| crystal | symmetry | case | functional | remark | result |
|---|---|---|---|---|---|
| cubic GaP | F4̄3m, No. 216 | pure shear stress on the (111) plane in the [11̄0] direction | r2SCAN | - | true shear stress (at 1.4% shear strain) 0.67 GPa; true shear stress (at 3.5% shear strain) 1.67 GPa; true shear stress (at 7% shear strain) 3.28 GPa; true shear stress (at 10.5% shear strain) 4.77 GPa; true shear stress (at 14% shear strain) 6.10 GPa; true shear stress (at 17.5% shear strain) 7.27 GPa |
| tetragonal O₂Ti | P4₂/mnm, No. 136 | rutile type, shear system (001)[010], other stress components held at zero | r2SCAN | - | true shear stress (at 1.4% shear strain) 1.79 GPa |
| orthorhombic Al₃Ni | Pnma, No. 62 | cementite-type structure, axes c < a < b, in shear on (010) along [001], other stresses relaxed | PBEsol | - | true shear stress (at 17.5% shear strain) 9.14 GPa; true shear stress (at 21% shear strain) 8.95 GPa |
| cubic CTa | Fm3̄m, No. 225 | pure shear stress on the (110) plane in the [11̄0] direction | PBEsol | past the first instability in r2SCAN | true shear stress (at 10.5% shear strain) 30.6 GPa; true shear stress (at 14% shear strain) 36.8 GPa; true shear stress (at 17.5% shear strain) 40.3 GPa; true shear stress (at 21% shear strain) 40.7 GPa; true shear stress (at 22.8% shear strain) 40.0 GPa; true shear stress (at 24.5% shear strain) 38.9 GPa |
| orthorhombic Rh₂Si | Pnma, No. 62 | Co₂Si-type phase, lattice parameters b < a < c, shear deformation in the (010)[001] system with relaxation of the other stresses | RPBE | - | true shear stress (at 1.4% shear strain) 1.20 GPa; true shear stress (at 3.5% shear strain) 2.95 GPa; true shear stress (at 7% shear strain) 5.58 GPa; true shear stress (at 10.5% shear strain) 7.54 GPa; true shear stress (at 14% shear strain) 8.34 GPa; true shear stress (at 15.8% shear strain) 8.39 GPa |
| InN | P63mc | wurtzite structure, in shear on (0001) along [1-100], other stresses relaxed | RPBE | - | true shear stress (at 21% shear strain) 8.09 GPa; true shear stress (at 24.5% shear strain) 8.88 GPa; true shear stress (at 28% shear strain) 9.50 GPa; true shear stress (at 31.5% shear strain) 9.93 GPa; true shear stress (at 35% shear strain) 10.1 GPa; true shear stress (at 36.8% shear strain) 10.1 GPa |
| cubic CuI | F4̄3m, No. 216 | pure shear stress on the (111) plane in the [112̄] direction | RPBE | - | true shear stress (at 21% shear strain) 1.58 GPa; true shear stress (at 24.5% shear strain) 1.72 GPa; true shear stress (at 28% shear strain) 1.84 GPa; true shear stress (at 31.5% shear strain) 1.93 GPa; true shear stress (at 35% shear strain) 1.99 GPa; true shear stress (at 36.8% shear strain) 2.00 GPa |
| hexagonal OZn | P6₃mc, No. 186 | wurtzite phase, sheared on the (0001) plane in the [11̄00] direction under 4 GPa constant confining pressure, remaining stresses relaxed, stress and strain measured from the hydrostatically compressed state | r2SCAN | - | true shear stress (at 1.4% shear strain) 0.50 GPa; true shear stress (at 3.5% shear strain) 1.24 GPa; true shear stress (at 7% shear strain) 2.42 GPa; true shear stress (at 10.5% shear strain) 3.50 GPa; true shear stress (at 14% shear strain) 4.48 GPa; true shear stress (at 17.5% shear strain) 5.33 GPa |
| tetragonal Al₃Ru₂ | I4/mmm, No. 139 | structure type Os₂Al₃, shear plane (010), shear direction [100], other σ_ij = 0 | RPBE | past the first instability in r2SCAN | true shear stress (at 35% shear strain) 17.1 GPa |
| Ru | P63/mmc | in shear on (10-11) along [-12-10], other stresses relaxed | r2SCAN | past the first instability in r2SCAN | true shear stress (at 14% shear strain) 23.3 GPa; true shear stress (at 17.5% shear strain) 25.9 GPa; true shear stress (at 18.8% shear strain) 26.2 GPa; true shear stress (at 21% shear strain) 25.5 GPa; true shear stress (at 24.5% shear strain) -1.88 GPa |
| tetragonal Al₃Ta | I4/mmm, No. 139 | D0₂₂, ideal shear in the (001)[010] system, relaxed (other stresses zero) | r2SCAN | - | true shear stress (at 21% shear strain) 18.1 GPa |
| tetragonal Sn | I4₁/amd, No. 141 | white-tin-type structure, (110)[001] shear, other stresses relaxed | PBEsol | - | true shear stress (at 1.4% shear strain) 0.34 GPa; true shear stress (at 3.5% shear strain) 0.82 GPa; true shear stress (at 7% shear strain) 1.48 GPa |
| hexagonal InP | P6₃mc, No. 186 | B4 structure, fully relaxed (pure) shear in the (0001)[21̄1̄0] system | RPBE | - | true shear stress (at 1.4% shear strain) 0.37 GPa; true shear stress (at 3.5% shear strain) 0.89 GPa; true shear stress (at 7% shear strain) 1.75 GPa; true shear stress (at 10.5% shear strain) 2.56 GPa; true shear stress (at 14% shear strain) 3.30 GPa; true shear stress (at 17.5% shear strain) 3.94 GPa |
| cubic BeTe | F4̄3m, No. 216 | pure shear stress on the (111) plane in the [1̄1̄2] direction | RPBE | - | true shear stress (at 31.5% shear strain) 8.67 GPa |